Simulation summary

compound	space group	method	result
SrSiF6	Fm-3m, no. 225	DFT (LDA)	cell volume per atom 16.5 Å³ per atom
V3Ir5	Amm2, no. 38	DFT-HSE06	bulk modulus 334 GPa
InAl6Sb7	R3m, no. 160	DFT-r2SCAN	softest optical mode frequency at q = 0 (negative if unstable) 27.38 1/cm
Y2S2Se	Immm	PET-OMat-S+D3(BJ) (machine-learned potential)	bulk modulus 54 GPa